Calculations on extra O atom at an interstitial site near the amorphous Al2O3/amorphous In3GaZn2O8 interface (located 3.4 Å from interface 2 within a-In3GaZn2O8, at q = 0 bonded to 1 In + 1 O + 1 Zn, at q = -2 bonded to 1 In + 2 Zn) with TASK (remark: one site in one model; a metastable level in HSE06; the glass itself may hold the carrier; the same calculation in HSE06 missed its lab check) yield an ε(0/-1) − E_VBM, a-In3GaZn2O8 of 0.92 eV.